Within r²SCAN+rVV10, NaCl-type yttrium monobismuthide is found to have a K0 of 60 GPa.
tetragonal SnO(001) grown on orthorhombic K₂PtS₂(011) was studied in r²SCAN+rVV10, where its work of interfacial separation equals 0.269 J m-2, its shortest nearest-neighbor distance across the interface equals 3.72 Å and its interfacial dipole equals 0.817 eV.